Al4GaP5 in R3m, #160 by PBEsol => calculated band gap 1.39 eV
GeLaO8SiTa in I-4m2, #119 by HSE06 => calculated band gap 4.80 eV
Zr2TiNb3 in P-6m2 by LAK => calculated band gap 0.00 eV
wurtzite aluminium nitride, (10-10) face, 5.4 Å film by HSE06@PBE => calculated band gap 3.75 eV [expt.: bulk AlN (wurtzite, P63mc): band gap = 6.2 eV (300 K, direct)]
HfO2 in Pca21, (100) surface, 10.4 Å film by HSE06@PBE => calculated band gap 5.98 eV [expt.: bulk HfO2 (monoclinic, P21/c): band gap = 5.7 eV]
As4NbV in Cm, #8, (010) face, 10.1 Å film by PBE => calculated band gap 0.00 eV
In3AlPSb3 in Amm2 by PBEsol => calculated band gap 0.00 eV
Al2AsP in R3m, #160 by PBEsol => calculated band gap 1.19 eV